Simulation summary

Within r2SCAN+rVV10, the rubidium thallium bromide Rb$_2$TlBr$_5$ (I4mm) is found to have an average Rb Bader charge of 0.88 e, an average Tl Bader charge of 1.08 e and an average Br Bader charge of -0.57 e.
Within r2SCAN+rVV10, As$_8$Te$_9$ (R$\bar{3}$m) is found to have an average As Bader charge of 0.13 e and an average Te Bader charge of -0.12 e.
Within DFT-r2SCAN, CaIrGa3Al (Pmma) is found to have an average Ca Bader charge of 1.36 e, an average Ir Bader charge of -2.64 e, an average Ga Bader charge of -0.18 e and an average Al Bader charge of 1.80 e.
the thallium nickel sulfide TlNi$_2$S$_2$ (I4/mmm) was studied in DFT-r2SCAN, where its average Tl Bader charge equals 0.63 e, its average Ni Bader charge equals 0.53 e and its average S Bader charge equals -0.84 e.
Within r2SCAN+rVV10, TeAt (C2/m) is found to have an average Te Bader charge of 0.15 e and an average At Bader charge of -0.15 e.
the palladium copper boride Pd$_4$Cu$_2$B (C2/m) was studied in DFT-r2SCAN, where its average Pd Bader charge equals -0.19 e, its average Cu Bader charge equals 0.19 e and its average B Bader charge equals 0.39 e.
IrAl2 (Cmcm) was studied in DFT-r2SCAN, where its average Ir Bader charge equals -4.01 e and its average Al Bader charge equals 2.00 e.
Within DFT-r2SCAN, intermetallic YAuAl (Pnma) is found to have an average Y Bader charge of 1.72 e, an average Au Bader charge of -2.89 e and an average Al Bader charge of 1.16 e.